Computed values

r2SCAN on r2SCAN+rVV10 geometries run on clean hexagonal La₂O₃(0001), reacted ClF3 (split into ClF (on La) and 2 × F (on La)), surface coverage 0.83 nm⁻² (remark: other products may be lower) finished: shift of the vacuum level by the adsorbate (relative to the adsorbate-free surface) = 0.52 eV
r2SCAN meta-GGA run on Si_2O≡Si• dangling bond with added SH, near the HfO₂/Si(001) interface, 0.6 Å from the bottom HfO₂/Si(001) interface (interface 2), on the Si side (remark: one site in one model; the site was built around H, so may be tight; a lower structure may be missing; the passivant also bonds to other atoms; not checked against measurements) finished: passivation reaction energy (negative if exothermic) exchanging atoms with orthorhombic S8 and H2 molecules (Fermi level at mid-gap of Si) = -1.89 eV, passivation reaction energy (negative if exothermic) from H2S, releasing 1/2 H2 (Fermi level at mid-gap of Si) = -1.61 eV
HSE06-D3(BJ)//r2SCAN+rVV10 run on α-cristobalite SiO2(101) with 4.9 single silanols per nm², reaction O-SnCl3* + NH3 → O-SnCl2(NH2)* + HCl (co-reactant's ligand exchange; following O-H* + SnCl4 → O-SnCl3* + HCl; the grafted Sn is bonded to one O of the surface), 1.63 nm² cell (remark: not checked against measurements) finished: adsorption energy before reaction (negative if bound) = -1.36 eV, reaction energy (from the separated reactants to the separated products) = 0.46 eV, reaction energy (from the separated reactants to the separated products, at the best site found) = 0.42 eV, reaction energy (from the separated reactants to the adsorbed products, before desorption) = -0.04 eV, desorption energy of the gaseous product = 0.50 eV
DD-r2SCAN run on HfZrO4 [Pc], Ga on Hf's site next to Ti on Hf's site, an ordered alloy, in its lowest form at each charge (remark: the pair may not be bound; its two charges lie on unlike sites or axes; not checked against measurements) finished: transition level above valence band (-1/-2) = 4.28 eV, pressure coefficient of the transition level's height above the valence band (-1/-2) = 17 meV/GPa, pressure coefficient of the transition level's depth below the conduction band (-1/-2) = -3 meV/GPa
PBEsol on HSE06 geometries run on o-hafnium(IV) oxide [Pca2₁], complex of a substitutional zirconium impurity at the hafnium site and a substitutional yttrium impurity at the hafnium site, charge +1, spin 1, about C1 symmetry, nucleus: Hf with 7 O at 2.05 to 2.21 Å, 4.2 Å from the atom with the most spin (remark: the electron may be partly the host's own) finished: net spin on the atom (in its Voronoi cell) = -0.012 electrons
ωB97X-D3(BJ) run on gaseous Hf(NMe2)3(OAc)⁺, doublet, cation of: (acetato)tris(dimethylamido)hafnium finished: zero-point energy = 8.081 eV
HSE06 hybrid DFT run on sphalerite zinc telluride, complex of a zinc-site vacancy and a substitutional phosphorus impurity at the tellurium site, energetically preferred configuration in each charge state (remark: the pair may not be bound; not checked against measurements) finished: change in formation energy at a hydrostatic volume change of -1.5% (charge -2, Fermi level at the valence band top) = -122 meV, change in formation energy at a hydrostatic volume change of +1.5% (charge -2, Fermi level at the valence band top) = 104 meV, change in formation energy at -2% biaxial strain in the (001) plane in the most favourable orientation (charge -2, Fermi level at the valence band top) = -290 meV, change in formation energy at +2% biaxial strain in the (001) plane in the most favourable orientation (charge -2, Fermi level at the valence band top) = -85 meV, change in formation energy at -1% strain under uniaxial stress along [110] in the most favourable orientation (charge -2, Fermi level at the valence band top) = -132 meV, change in formation energy at +1% strain under uniaxial stress along [110] in the most favourable orientation (charge -2, Fermi level at the valence band top) = -18 meV
HSE06 hybrid DFT run on alpha-aluminum(III) oxide, complex of a substitutional gallium impurity at the aluminum site and a substitutional carbon impurity at the aluminum site, energetically preferred configuration in each charge state (remark: the supercell may bias an open shell's anisotropy; not checked against measurements) finished: slope of the formation energy with tensile biaxial strain in the (001) plane (charge +3, Fermi level at the valence band top) = 108 meV/%, slope of the formation energy with tensile strain under uniaxial stress along [100] (charge +3, Fermi level at the valence band top, minimum over orientations) = 31 meV/%, slope of the formation energy with tensile strain under uniaxial stress along [100] (charge +3, Fermi level at the valence band top, maximum over orientations) = 50 meV/%
RPBE//rev-vdW-DF2 run on reaction Al(CH₃)₃* + ZrBr₄* → Al(CH₃)₃Br* + ZrBr₃* on Al-terminated D023-ZrAl₃(110) (remark: close to its periodic image, so may depend on the cell's size) finished: activation barrier from the separately adsorbed reactants = 1.63 eV
r2SCAN+rVV10 run on a-InGaZnO₄ (6.9 OH/nm²), reaction O-ZnMe* + H2O → O-Zn(OH)* + CH4 (co-reactant's ligand exchange; following O-H* + ZnMe2 → O-ZnMe* + CH4; the grafted Zn is bonded to two O of the surface), calculated in a cell of 1.16 square nanometers (remark: one patch of a glass that a learned potential made) finished: length of the new Zn-O bond in the product = 1.88 Å
r2SCAN+rVV10 run on a-Si₃N₄ surface at coverages of 4.3 nm⁻² for NH₂ and 4.3 nm⁻² for NH, etch step (*N)3SiF + HF(g) → (*N)2SiF2 + *NH (HF breaking the Si-N back bond, with a neighbouring group of the surface as the proton's relay), site: Si, initial bonds: F 1.60 Å, N 1.73 Å, N 1.76 Å, N 1.78 Å, bond broken: 1.78 Å, cell area: 1.16 nm² (remark: its edge-sharing tetrahedra may be unusually reactive; one patch of a glass that a learned potential made; one site of one small amorphous model; the surface is metastable, as it has a lower form) finished: theoretical gap of the thin slab with its surface states (with the products adsorbed) = 3.91 eV
r2SCAN meta-GGA run on Ru [P63/mmc], C-P pair (interstitial C and P on Ru's site), 96-site supercell, 4.55 Å apart, sharing 1 host neighbour, C beside 6 Ru finished: displacement of P off the lattice site = 0.19 Å
rev-vdW-DF2//r2SCAN+rVV10 run on H-covered buckled-dimer Si₀.₅Ge₀.₅(100)-p(2×2) (3.3 H per nm², starting from the bare surface), reaction H(g) → H(surface), simulation cell with a 1.23 nm² cross-section parallel to the surface (remark: r2SCAN+rVV10 missed its lab check on metals; one random arrangement of the alloy) finished: mean reaction energy (from zero up to this coverage) = -3.07 eV
r2SCAN+rVV10 in VASP run on lone Mo adatom on Cu(111) with Mo substituting for one in four surface-layer atoms (remark: not checked against measurements; functionals disagree on its spin; the added element's arrangement is assumed) finished: hopping diffusion barrier in the easiest direction = 0.463 eV
transition-state theory with Eckart tunneling on ωB97M-V//ωB97X-D3(BJ) run on the gas-phase oxidative addition IrCl(CO)3 + CH4 → IrH(CH3)Cl(CO)3 (remark: this method missed its lab check on rates; may be far slower at low pressure) finished: log10 of the rate constant in cm³ molecule⁻¹ s⁻¹ (100 °C, high-pressure limit) = -32.3, log10 of the rate constant in cm³ molecule⁻¹ s⁻¹ (200 °C, high-pressure limit) = -28.2, log10 of the rate constant in cm³ molecule⁻¹ s⁻¹ (300 °C, high-pressure limit) = -25.4, log10 of the rate constant in cm³ molecule⁻¹ s⁻¹ (400 °C, high-pressure limit) = -23.4
G0W0@r2SCAN on r2SCAN+rVV10 geometries run on wurtzite ZnS, stress-free (remark: the same calculation in HSE06 missed its lab check) finished: theoretical band gap = 3.9 eV
HSE06 on r2SCAN geometries run on a-In–Ga–Zn–O with cation ratio In:Ga:Zn = 5:1:6, Ga atom (with a share of the trapped electrons; neighbours O at 1.91, 1.92 and 2.02 Å; nearest metal Zn at 2.54 Å; 1.55 Å from the defect) at an O vacancy with one H 2.7 Å away (charge -1; as H on metal; the missing O was bonded to 1 In, 1 Ga and 1 Zn; the metals nearest to the vacant site are Ga at 1.6 Å, Zn at 1.7 Å, In at 2.3 Å, Zn at 3.2 Å and Zn at 3.7 Å) (remark: such values missed their lab check; a learned potential made the glass; it may ionize in a larger cell; metals trap two of the electrons, and in HSE06 such forms are almost never as stable as charge +1) finished: quadrupole coupling C_Q of ⁷¹Ga = -27.2 MHz, field-gradient asymmetry η = 0.82
BEEF-vdW + harmonic transition-state theory on rescaled rev-vdW-DF2 geometries and vibrations run on P diffusion toward the bulk at the Rh(100) surface, 1.7 P atoms/nm² coverage, out of the favoured surface site into the favoured site 2.15 to 4.3 Å below the surface (remark: not checked against measurements; the saddle leads to a state with a displaced host atom) finished: log10 of the rate constant in s⁻¹ (200 °C) = -21.4, log10 of the rate constant in s⁻¹ (300 °C) = -15.5, log10 of the rate constant in s⁻¹ (400 °C) = -11.3
HISS run on substitutional chlorine impurity (Cl_O) in amorphous In-Ga-Zn-O of composition In:Ga:Zn = 4:1:1 (remark: a learned potential made the glass; not checked against measurements; a lower hop is often missed; one hop doesn't show how mobile it is; the sites that gave a value needn't be typical) finished: standard deviation over sites of the lowest single-hop barrier (charge +1, Cl moves to another place) = 0.69 eV
LAK on r2SCAN geometries run on a-GaZnO (Ga:Zn = 5:1), O atom (neighbours Ga at 1.87 Å (which has 5 O), Ga at 1.95 Å (6 O), Ga at 1.98 Å (5 O), Ga at 2.34 Å (4 O); 3.74 Å from the defect) at an O vacancy (charge 0; the missing O was bonded to 3 Ga; nearest metals Ga at 1.5 Å, Ga at 1.6 Å, Ga at 2.2 Å, Ga at 3.1 Å and Zn at 3.5 Å) (remark: such values missed their lab check; a learned potential made the glass) finished: quadrupole coupling C_Q of ¹⁷O = -1.39 MHz, field-gradient asymmetry η = 0.80
r2SCAN+rVV10 with HSE06 band edges run on rhombohedral dibismuth tritelluride, oxygen at an interstitial site (remark: a lower state may be missing; spin-orbit coupling matters here, and is left out; this method missed its lab check) finished: transition level above valence band (0/-2) = 0.50 eV, transition level below conduction band (0/-2) = 0.34 eV
r2SCAN on r2SCAN+rVV10 geometries run on clean (110) surface of tantalum, C atom (bonded to 3 H and C) of intact adsorbed acetic acid, surface coverage 0.81 nm⁻² (remark: at best metastable, as a reacted form is lower) finished: Bader charge of C (ground state) = 0.01 e, Bader charge of C (with the core hole, counting its charge) = -1.14 e, adsorbate's gain of Bader electrons with the core hole (which overstates the charge transfer) = 0.47
r2SCAN+rVV10 run on (2×2) phase of fcc-site O on Ir(111) at 1/4 ML coverage, surface Ir atom (bonded to 9 Ir, and to Cl of the adsorbate; 1.2 Å below the adsorbate-free surface's top heavy atom; one of 2 alike) beside intact adsorbed WOCl4, surface coverage 0.98 nm⁻² (remark: partly dissociated, with a bond stretched by over 18%; at best metastable, as a reacted form is lower; a bond of the surface opens) finished: shortest bond length Ir-Ir = 2.68 Å, longest bond length Ir-Ir = 2.75 Å, bond length Ir-Cl (to the adsorbate) = 2.34 Å
harmonic transition-state theory on rev-vdW-DF2 run on WO₂Cl₂* → WO₂Cl* + Cl* on Si-terminated tetragonal WSi₂(112) with 8.0 Cl/nm² preadsorbed, 1.24 nm² of surface per periodic cell (remark: this method missed its lab check on clean surfaces' barriers; the layer has a lower arrangement that the search missed; the saddle has no imaginary mode on a rigid slab; the surface itself rearranges; the layer rearranges into a higher form than its reference, and a lower one may exist; may include a further rebuilding of the surface; may be too fast, as any rise to the separated fragments isn't counted) finished: log10 of the reaction probability per collision from the gas (300 °C, if the layer doesn't block it) = -2.5
transition-state theory on r2SCAN+rVV10 run on Si(100)-2×1 with both atoms of every dimer capped by a single H, reaction Si-H* + Ni(acac)2 → Si-Ni(acac)* + Hacac (ligand exchange on a hydrogen-ended surface), cell cross-section 1.18 nm² parallel to the surface (remark: not checked against measurements; a structure isn't fully relaxed; crowded by its periodic images; the products lie above the transition state) finished: log10 of the rate constant of crossing the barrier in s⁻¹ (from the adsorbed state, 100 °C) = -1.8, log10 of the rate constant of crossing the barrier in s⁻¹ (from the adsorbed state, 200 °C) = 1.3, log10 of the rate constant of crossing the barrier in s⁻¹ (from the adsorbed state, 300 °C) = 3.3, log10 of the rate constant of crossing the barrier in s⁻¹ (from the adsorbed state, 400 °C) = 4.7
B2GP-PLYP-D3(BJ)//ωB97X-D3(BJ) run on gas-phase dissociative ionization e⁻ + La(vinyl)3 → La(vinyl)2 + C2H3⁺ + 2 e⁻ (remark: not checked against measurements) finished: thermochemical threshold energy at 0 K = 11.93 eV
HSE06 hybrid DFT run on ordered In₀.₅Al₀.₅P [P-4m2], substitutional gold impurity at the indium site finished: zero phonon line (hole capture at charge -2) = 1.23 eV, relaxation energy (hole capture at charge -2) = 0.17 eV, mean phonon energy (hole capture at charge -2) = 37 meV, lower bound on the Huang Rhys factor (hole capture at charge -2) = 4.4, classical barrier to nonradiative capture (hole capture at charge -2) = 1.73 eV, emission peak if radiative (hole capture at charge -2) = 1.07 eV
r2SCAN ΔSCF on r2SCAN+rVV10 geometries run on bare AlN(10-10) surface, surface Al atom (bonded to 3 N, and to C of the adsorbate; level with the adsorbate-free surface's top heavy atom; one of 2 alike) beside adsorbed RuCp2 (with a ligand detached from its metal), surface coverage 1.08 nm⁻² (remark: its lab check passed, but had no case like this; partly dissociated, with a bond stretched by over 18%) finished: core-level Al 2p3/2 binding-energy shift (relative to the substrate's own line) = 0.39 eV, initial-state part of the Al 2p3/2 shift (relative to the substrate's own line) = 0.49 eV, final-state (screening) part of the Al 2p3/2 shift (relative to the substrate's own line) = -0.10 eV
DFT (PBEsol) run on S substituting for Co at the coincidence interface of B20 CoSi(001) with bcc Ta(110), one solute atom per 1.15 nm², matched at 6:15 surface cells, rotated by 1°, Ta strained by 2.7% and -3.2% (remark: not checked against measurements; an idealized interface, with no sites tried inside the Ta; a lower, rearranged form isn't counted; the interface was relaxed in a higher electronic state; the solute relaxes over 1 Å off that site) finished: segregation energy from a substitutional site in bulk CoSi (negative if bound) (most stable site) = -4.18 eV
r2SCAN meta-GGA run on cubic ZnS (F-43m) with In on 3.12% of the Zn sites (8.0×10²⁰ cm⁻³), periodic array of neutral dopants, at the undoped r2SCAN lattice, no spin-orbit coupling (remark: not checked against measurements; its carriers are neither clearly free nor bound) finished: shift of the valence band edge on doping (aligned at the host's cores) = 0.002 eV, spectral weight kept by the valence band edge = 98 %, share of the valence band edge on In = 0.4 %, spin splitting of the valence band edge (minority minus majority) = 0.015 eV
optB86b-vdW on r2SCAN geometries run on OsAl [Pm-3m], substitutional zinc impurity at the aluminum site, rich limits from the elemental reference phases or the onset of spontaneous vacancy formation, neglecting secondary compound phases (remark: not checked against measurements) finished: solution energy (Os-rich, Zn from bulk Zn) = 0.95 eV, solution energy (Al-rich, Zn from bulk Zn) = 1.69 eV
PBE0-D3(BJ) on r2SCAN+rVV10 geometries run on TiSi₂O₆ with an amorphous structure, one He atom, at one cell's bottleneck, in a ring of 3 Ti, 3 Si and 6 O atoms, centred 2.26 Å from the nearest atom of the undisturbed glass, closest contact He to O 2.40 Å (remark: not checked against measurements; a learned potential made the glass; counted from a lower form of the glass) finished: barrier to diffusion (highest point of the easiest path through the glass, relative to the lowest site) = 0.30 eV